MACE-MPA-0 (machine-learned potential) run on Fe2AlSi2 (space group P-3m1) finished: VRH shear modulus G = 74.01 GPa, VRH-averaged elastic modulus E = 195.2 GPa, c11 = 277.2 GPa, c12 = 110.0 GPa, c13 = 112.6 GPa, c33 = 422.2 GPa
SevenNet-l3i5 (machine-learned potential) run on HfAu2Mg (space group P4/mmm) finished: VRH shear modulus G = 18.53 GPa, VRH-averaged elastic modulus E = 52.46 GPa, c11 = 108.6 GPa, c12 = 93.94 GPa, c13 = 101.1 GPa, c33 = 146.7 GPa
PET-OMAD-S+D3(BJ) (machine-learned potential) run on InGa4PAs4 (space group R3m) finished: VRH shear modulus G = 34.06 GPa, VRH-averaged elastic modulus E = 87.64 GPa, c11 = 119.7 GPa, c12 = 45.56 GPa, c13 = 37.52 GPa, c33 = 135.6 GPa
PET-OMat-S (machine-learned potential) run on SrSnS2 (space group R-3m) finished: VRH shear modulus G = 28.78 GPa, VRH-averaged elastic modulus E = 72.53 GPa, c11 = 84.69 GPa, c12 = 27.45 GPa, c13 = 37.64 GPa, c33 = 78.86 GPa
PET-MAD-S 1.6 (machine-learned potential) run on YAlF6 (space group Fm-3m) finished: VRH shear modulus G = 43.14 GPa, VRH-averaged elastic modulus E = 112.6 GPa, c11 = 249.6 GPa, c12 = 19.57 GPa, c44 = 19.18 GPa, νH = 0.305
PET-OMat-S (machine-learned potential) run on Mn5Mo (space group C2/m) finished: VRH shear modulus G = 62.51 GPa, VRH-averaged elastic modulus E = 164.3 GPa, νH = 0.314, isotropic aggregate VP = 5.188 km s⁻¹, vt (polycrystal) = 2.700 km s⁻¹, Debye temperature ΘD from the average sound velocity = 393.3 K
MACE-MPA-0 (machine-learned potential) run on Zn4SnSb (space group P4/mmm) finished: VRH shear modulus G = 10.99 GPa, VRH-averaged elastic modulus E = 30.85 GPa, c11 = 66.59 GPa, c12 = 57.37 GPa, c13 = 42.30 GPa, c33 = 67.97 GPa
LDA run on InAl3P2SbAs (space group Amm2) finished: VRH shear modulus G = 35.12 GPa, VRH-averaged elastic modulus E = 90.31 GPa, frequency of the highest optical mode at Γ in the computed cell = 395.6 1/cm, energy of mixing ΔE_mix (reference states: InAl3P2As2 and InAl3P2Sb2, both in space group Amm2) = 26.65 meV atom⁻¹, νH = 0.286, Vickers hardness (empirical model) = 5.303 GPa
MACE-MPA-0+D3(BJ) (machine-learned potential) run on Sr2Sc2Si2PN5 (space group P1) finished: VRH shear modulus G = 45.14 GPa, VRH-averaged elastic modulus E = 116.3 GPa, νH = 0.289, isotropic aggregate VP = 6.215 km s⁻¹, vt (polycrystal) = 3.387 km s⁻¹, Debye temperature ΘD from the average sound velocity = 457.6 K
PBEsol run on Li4IClBr2 (space group I-4) finished: VRH shear modulus G = 6.24 GPa, VRH-averaged elastic modulus E = 17.00 GPa, frequency of the highest optical mode at Γ in the computed cell = 369.5 1/cm, energy of mixing ΔE_mix (reference states: Li2ClBr and Li2IBr, both in space group I-42d) = 6.414 meV atom⁻¹, νH = 0.362, isotropic aggregate VP = 3.150 km s⁻¹
LDA run on BaSiF6 (space group Fm-3m) finished: VRH shear modulus G = 18.66 GPa, VRH-averaged elastic modulus E = 50.44 GPa, c11 = 144.1 GPa, c12 = 12.71 GPa, c44 = 5.06 GPa
BEEF-vdW run on Ag2ThBr6 (space group P-31m) finished: VRH shear modulus G = 4.16 GPa, VRH-averaged elastic modulus E = 11.14 GPa, c11 = 22.33 GPa, c12 = 11.61 GPa, c13 = 5.83 GPa
PET-OMat-S (machine-learned potential) run on TiPdTe4 (space group P-3m1) finished: VRH shear modulus G = 11.88 GPa, VRH-averaged elastic modulus E = 31.79 GPa, c11 = 64.19 GPa, c12 = 29.01 GPa, c13 = 24.99 GPa, c33 = 31.35 GPa
PET-OMAD-S (machine-learned potential) run on AgAlSiO4 (space group I-4) finished: VRH shear modulus G = 31.40 GPa, VRH-averaged elastic modulus E = 83.13 GPa, c11 = 120.3 GPa, c12 = 57.76 GPa, c13 = 63.27 GPa, c33 = 100.5 GPa
SevenNet-0 (machine-learned potential) run on Tl2ZnSiTe4 (space group I-42m) finished: VRH shear modulus G = 5.35 GPa, VRH-averaged elastic modulus E = 14.91 GPa, c11 = 29.91 GPa, c12 = 21.98 GPa, c13 = 16.56 GPa, c33 = 43.24 GPa
PET-MAD-S 1.6 (machine-learned potential) run on In4PAsSb2 (space group Amm2) finished: VRH shear modulus G = 22.67 GPa, VRH-averaged elastic modulus E = 59.17 GPa, νH = 0.305, Vickers hardness (empirical model) = 3.423 GPa, isotropic aggregate VP = 3.850 km s⁻¹, vt (polycrystal) = 2.040 km s⁻¹